Computed values

When an O vacancy in the near-interface region of a SiO$_{2}$/Si$_{3}$N$_{4}$ heterostructure (2-coordinated site (all Si) in amorphous SiO$_{2}$, 2.7 Å away from interface 1) is calculated with DFT-HSE06 (remark: one site in one model; this method missed its lab check; includes rebonding), the vertical transition level relative to the a-Si$_{3}$N$_{4}$ valence band maximum, q = +1 → 0 is 3.98 eV, the relaxation energy after the vertical transition from charge +1 to 0 is 2.87 eV and the total mass-weighted displacement, +1/0 is 13.2 amu^½ Å.